According to PBE, the (010) surface plane of AlGeY (Cmcm, #63) (10.3 Å film) (remark: doubtful: it includes the strain energy of another functional's geometry) has a γ_surf of 1.25 J/m².

According to vdW-DF-cx, the (110) surface plane of HfO4Zr (I41/a, #88) (3.6 Å film) (remark: doubtful: it includes the strain energy of another functional's geometry) has a γ_surf of 1.26 J/m².